Simulation summary

When SnVNbTi (space group F-43m) is calculated with r2SCAN, the interband ε2 (0.5 eV) is 42, the interband ε2 (0.75 eV) is 28, the interband ε2 (1 eV) is 38, the interband ε2 (1.25 eV) is 30, the interband ε2 (1.5 eV) is 22 and the interband ε2 (2 eV) is 20.

When BiFr4SbCl12 (space group P4/mmm) is calculated with r2SCAN+rVV10, the field gradient Vzz (Sb) is -1.95 ×10²¹ V/m², the field gradient's asymmetry (Sb) is 0.00, the quadrupole coupling size (Sb) is 25.7 MHz and the highest NQR line (Sb) is 7.70 MHz.

When NiSi2P3 (space group Imm2) is calculated with r2SCAN, the absorption of a small sphere in water (400 to 700 nm) is 6.5 μm²/μm³ and the absorption of a small sphere in water (700 to 1350 nm) is 6.3 μm²/μm³.

When AuCs2PS4 (space group Pbcm) is calculated with r2SCAN+rVV10, the energy above hull is 0.0 meV/atom, the cohesive energy is 3.59 eV/atom, the density is 4.27 g/cm³ and the formation energy with spin-orbit coupling is -0.934 eV/atom.